Simulation summary

GGA-PBEsol predicts that the Hf(W) defect in alpha-tungstic oxide [P4/nmm] (25% Hf-doped) (remark: doubtful: the cell isn't fully relaxed) has a net spin magnetisation per cell of 0.157 μB and a highest spin moment of any atom of 0.049 μB.
rVV10 predicts that Zr3TaSe8 (zirconium tantalum selenide) [R-3m] has a mean atomic volume of 25.7 Å3/atom.
vdW-DF-cx gives Sc2PBi [R-3m] a near-Fermi-level density of states (DOS, window half-width ≈ 0.4 eV) of 0.394 states/eV per atom.
r²SCAN gives the (010) ordered Mg0.2Zn0.8O surface [Immm] (thickness t = 8.5 Å) a surface energy γ of 0.90 J/m2.
optB86b-vdW predicts that the V(Sc)⁰ defect (site 2 of 2) in MgSc2TaN4 (magnesium scandium tantalum nitride) [P2/m] (32-atom supercell) has a near-Fermi-level density of states (DOS, window half-width ≈ 0.4 eV) of 0.058 states/eV per atom.
HSE predicts that a thin film exposing the (010) face of CaPb2Te3 (calcium lead telluride) (ca. 10 Å thick) has an ionization potential of 4.72 eV.
GGA-PBEsol predicts that Ba6FeCoC8 (barium iron cobalt carbide) [P-1] has a mean atomic volume of 20.0 Å3/atom.
r2SCAN+D3(BJ) predicts that WCl3Br [Immm] has a length of lattice vector a of 6.606 Å, a b of 8.002 Å and a lattice constant c of 9.234 Å.
HSEsol gives a thin film exposing the (110) face of IrPtGe4 (iridium platinum germanide) (ca. 8 Å thick) an electron work function of 4.96 eV.
r²SCAN predicts that ordered GaAlTe0.5Se2.5 [P1] has a me* of 0.30 m₀.
GGA-PBEsol predicts that the (10-10) facet of Ce-Sn compound CeSn [P6_3/mmc] (thickness t = 3.8 Å) has a near-Fermi-level density of states (DOS, window half-width ≈ 0.2 eV) of 2.954 states/eV per atom.
GGA-PBEsol gives the Ca(Au)⁰ defect (site 1 of 3) in Ca-Au-Cu compound Ca6Au5Cu [Cmmm] (36-atom supercell) a near-Fermi-level density of states (DOS, window half-width ≈ 0.4 eV) of 0.626 states/eV per atom.
GGA-PBEsol predicts that the C(O) defect (next to 4 La) in lanthanum zirconium oxide pyrochlore (substitution level 1/28) has a calculated width of the largest electronic gap close to EF of 2.402 eV and a calculated electronic gap between occupied and empty levels of 0.000 eV.
GGA-PBEsol gives Mn2Cr3AlSe8 (manganese chromium aluminum selenide) [R-3m] a mean atomic volume of 20.8 Å3/atom.
GGA-PBEsol predicts that the (001) facet of Ag-Al compound AgAl [Pmmn] (thickness t = 18.9 Å) (remark: doubtful) has a near-Fermi-level density of states (DOS, window half-width ≈ 0.2 eV) of 0.364 states/eV per atom.
r²SCAN gives the (100) Ba4SbI5 surface [C2/m] (thickness t = 10.1 Å) an ionization potential of 4.24 eV.
r²SCAN gives the V(Si)⁰ defect (site 1 of 4) in ordered Sr1.25Ca0.75Si [Pm] (24-atom supercell, referenced to the pure elements) a defect formation enthalpy ΔHf of 2.88 eV.
r²SCAN gives the Pb(Pt) defect in fluorite-type PtIn2 (substitution level 1/8) a substitution energy of 2.10 eV.
PBEsol+D3(BJ) predicts that the Ge(i)⁰ defect in Sr3GeO [Imma] (30-atom supercell, referenced to the pure elements) (remark: doubtful: it includes the strain energy of another functional's geometry) has a defect formation enthalpy ΔHf of 0.88 eV.
r²SCAN gives a sheet of Bi2Sb2SeSTe4 a mixing energy relative to isostructural BiSbSeTe2 and BiSbSTe2 sheets of 1.942 meV per atom.
SevenNet-0 (machine-learned potential) predicts that the Hf-Mn-Ir compound Hf4Mn3Ir [Pmmm] has a formation energy from the elements of -0.41 eV per atom.
rev-vdW-DF2 predicts that the (110) facet of Ta-Nb-Mo compound Ta4Nb4Mo [I4/mmm] (thickness t = 13.8 Å) has an electron work function of 4.99 eV.
HSE predicts that a neutral In vacancy (site 2 of 4) in In4Ga3P6As [Cm] (42-atom cell) (remark: doubtful) has a net spin magnetisation per cell of 0.500 μB and a highest spin moment of any atom of 0.372 μB.
r²SCAN gives a neutral H interstitial in MgFePO5 [P1] (32-atom cell) (remark: doubtful) a net spin magnetisation per cell of 0.250 μB and a highest spin moment of any atom of 3.848 μB.